- low-density a-InGaZnO4 model with ρ = 4.75 g·cm⁻³, O atom (bonded to 2 In and 1 Ga; 3.57 Å from the defect) at an O vacancy (charge 0; the missing O was bonded to 3 In; nearest metals In at 1.8 Å, In at 1.9 Å, In at 2.3 Å, Ga at 3.2 Å and Zn at 3.6 Å): DFT (r2SCAN) (remark: not checked against measurements; a learned potential made the glass; with the core hole its sign may differ) initial-state O 1s binding-energy shift (relative to its element's mean in the defect-free film) -0.04 eV, initial-state O 1s binding-energy shift (relative to the same atom without the defect) -0.12 eV
- amorphous SiCN:H with a hydrogen content of 21 at.% (simulation cell Si46N32C26H28), reaction Si-C + H2O → Si-OH + H-C of one molecule with one Si-C bond, mean over 3 typical bonds: rev-vdW-DF2 on r²SCAN+rVV10 geometries (remark: the same calculation in r2SCAN+rVV10 missed its lab check on reaction energies; the glass is a bond-switching model; this glass's gap and easiest reactions may be those of defects; many such bonds gave no path) reaction energy (from the free gas and the empty glass, negative if favourable) -0.51 eV
- gas-phase dissociative ionization e⁻ + AlMe2(GeH3) → AlMe(GeH3) + CH3⁺ + 2 e⁻: PBE0-D3(BJ)//ωB97X-D3(BJ) (remark: not checked against measurements) thermochemical threshold energy at 0 K 13.30 eV
- the gas-phase dissociative ionization e⁻ + Si(OEt)3 → Si(OEt)2⁺ + OEt + 2 e⁻: PBE0-D3(BJ)//ωB97X-D3(BJ) (remark: not checked against measurements; a structure keeps a stray imaginary mode) thermochemical threshold energy at 0 K 10.91 eV
- Pt(MeCp)Me3 adsorbed on fluorinated monoclinic ZrO2(-111), with 18.0 F per nm², coverage 0.75 per nm², intact: r²SCAN+rVV10 (remark: not checked against measurements; the surface is metastable, as it has a lower form; a bond of the surface opens) adsorption energy (negative if bound) -0.76 eV
- gaseous POI2⁺, singlet, cation of: diiodooxophosphorus: ωB97X-D3(BJ) zero-point energy 0.176 eV
- the gas-phase dissociation CF3CHO⁻ → CF3⁻ + HCO, parent molecule: trifluoroacetaldehyde: ωB97M-V//ωB97X-D3(BJ) (remark: not checked against measurements) dissociation energy at 0 K 2.21 eV
- otherwise Cl-terminated Si(001)-(2×1), reaction SnH4(g) → SnH3* + H* (dissociative adsorption) at the two atoms of one dimer (bare Si and bare Si), 2.36 nm² cell: HSE06-D3(BJ)//r²SCAN+rVV10 (remark: not checked against measurements) adsorption energy before reaction (negative if bound) -1.05 eV, reaction energy (from the separated reactants to the product) -2.86 eV
- a-InGaO (In:Ga = 1:2), Ga atom (bonded to 4 O; 3.58 Å from the defect) at an O vacancy (charge +2; the missing O was bonded to 2 In and 2 Ga; nearest metals In at 2.1 Å, Ga at 2.4 Å, Ga at 2.5 Å, In at 2.5 Å and Ga at 3.6 Å): DFT (r2SCAN) (remark: not checked against measurements; a learned potential made the glass; without the cell's charged background, about 0.2 eV higher per unit of positive charge; with the core hole its sign may differ) initial-state Ga 1s binding-energy shift (relative to its element's mean in the defect-free film) 0.23 eV, initial-state Ga 1s binding-energy shift (relative to the same atom without the defect) 0.15 eV
- reaction Ti(CH3)* + H* → Ti* + CH4* on Si-terminated C49-TiSi2(021) (axes a < c < b): r²SCAN+rVV10//rev-vdW-DF2 (remark: this method puts whole depositions too far uphill) reaction energy (each species adsorbed separately) 0.33 eV
- bare Cu(111), O atom (bonded to 3 Cu of the surface) of reacted N2O (split into N2 (on Cu) and O (on Cu)), coverage 1.14 per nm²: r²SCAN+rVV10 (remark: other products may be lower) shortest bond length O-Cu (to the surface) 1.87 Å, longest bond length O-Cu (to the surface) 1.88 Å, height above the adsorbate-free surface's top heavy atom 1.1 Å
- orthorhombic Y3Cu4Ge4 [Immm, #71], r2SCAN structure, axes a < b < c: LAK mean Fermi velocity 6.45 ×10⁵ m/s
- cod adsorbed on Ir(111), cod: 1,5-cyclooctadiene: rev-vdW-DF2 (remark: this method missed its lab check on binding energies) harmonic free energy of adsorption at 10 Pa (200 °C) -0.64 eV, harmonic free energy of adsorption at 10 Pa (300 °C) -0.33 eV, harmonic free energy of adsorption at 10 Pa (400 °C) -0.03 eV
- bond-breaking step that turns adsorbed CH3CH(CH3)NCHCHNC(CH2)CH3 into adsorbed CH3CH(CH3)NCHCHNC(CH)CH3 plus hydrogen adatom on Al/Co-terminated CoAl(110): RPBE//rev-vdW-DF2 (remark: the program warned about an electronic state) activation barrier from the adsorbed reactant 0.28 eV, energy of the transition state relative to the gas-phase reactant -1.11 eV
- amorphous HfO2 with 6.7 OH/nm², reaction [C2H3O2]* + Hf(MeCp)2Me2 → Me* + [C2H3O2]Hf(MeCp)2Me* (Hf(MeCp)2Me2 = dimethylbis(methylcyclopentadienyl)hafnium) at a full inhibitor layer of acetic acid (bound by AcOH + OH* → C2H3O2* + H2O; 6.7 per nm²), 1.19 nm² cell, gas at 10 Pa: transition-state theory on ωB97M-V//r²SCAN+rVV10 (remark: not checked against measurements; from a constrained structure, not a true saddle; one patch of a glass that a learned potential made; other bonds change too; the product can fall back, so it assumes a further step that takes 1 s; with estimated vibrations) log10 of the net rate per site in s⁻¹, ignoring competing reactions (150 °C) -25.3, log10 of the net rate per site in s⁻¹, ignoring competing reactions (250 °C) -23.6, log10 of the net rate per site in s⁻¹, ignoring competing reactions (350 °C) -22.4
- zinc-blende Si0.5Ge0.5, Ga–vacancy complex (GaSi–VSi), an ordered alloy, net spin 0 μB at charge -1 and 1 μB at charge -2: DFT (r2SCAN) (remark: the same atoms are lower as another defect; the spin is unsure; the pair isn't bound at some charges; from an extrapolated curve; such barriers missed their lab check, and real ones can be far lower) classical capture barrier from the configuration-coordinate curves (electron capture at charge -1) 0.11 eV
- the gas-phase dissociation RuH3 → RuH2 + H: r²SCAN-D4//ωB97X-D3(BJ) (remark: not checked against measurements) bond dissociation energy at 0 K 2.63 eV
- substrate-free Hf0.5Zr0.5O2 film with a thickness of 8 cation layers, cut parallel to the (111) plane of the polar Pca21 crystal, polar axis c, Hf and Zr in alternate planes, with 4 H2O taken up on each face per 45 Å² cell: LDA on r²SCAN+rVV10 geometries (remark: the same calculation in r2SCAN+rVV10 missed its lab check; includes the effect of the field from its faces' net charge) energy change from the bare film (per H2O taken up, negative if favorable) -1.552 eV
- cubic SiC (3C, F-43m) doped with 4.5×10²⁰ cm⁻³ Ga (0.926% of the Si sites), periodic array of neutral dopants, at the undoped r2SCAN lattice, no spin-orbit coupling: TASK on r²SCAN geometries (remark: the same calculation in HSE06 missed its lab check) optical effective mass of the holes 0.712 m_e, unscreened plasma energy 0.931 eV
- a free-standing (11-20) film of 10 cation layers cut from wurtzite (P63mc) GaN, with 1 H2O taken up on each face per 29 Å² cell: one-shot HSE06 on r²SCAN+rVV10 orbitals and geometries (remark: not checked against measurements; sensitive to the arrangement of H; the k-mesh can miss a band edge) ionisation energy (mean of both faces) 7.52 eV, electron affinity (mean of both faces) 4.31 eV, calculated band gap (counting any surface states) 3.2 eV
- Cl on Se's site in free-standing monolayer InSe: rev-vdW-DF2 (remark: a shallow level, mostly set by the cell's size; depends on the cell's size; such values missed their lab check) transition level above valence band (+1/0) 1.09 eV, transition level below conduction band (+1/0) 0.37 eV, transition level relative to the vacuum level (+1/0) -5.07 eV
- gaseous SiH2Me2, name: dimethylsilane: ωB97X-D3(BJ) zero-point energy 2.469 eV
- orthorhombic YPdZn [Pnma, #62], r2SCAN structure, axes b < a < c: DFT (PBEsol) ballistic conductance per area (across the (001) plane) 0.308 ×10¹⁵ S/m², ballistic conductance per area (across the (100) plane) 0.446 ×10¹⁵ S/m², ballistic conductance per area (across the (010) plane) 0.601 ×10¹⁵ S/m², ballistic conductance per area (across the (110) plane) 0.604 ×10¹⁵ S/m², ballistic conductance per area (across the (101) plane) 0.394 ×10¹⁵ S/m², ballistic conductance per area (across the (011) plane) 0.552 ×10¹⁵ S/m²
- third transition state in the aqueous cleavage of the Si-H bond of SiF3-H by HF, 3 further explicit waters, etchant at 1 mol/L, associative path; at this point: Si-H breaks and H transfer: B3LYP-D4/C-PCM Si-H distance (bond to the leaving group) 1.663 Å, magnitude of the imaginary frequency 587 cm-1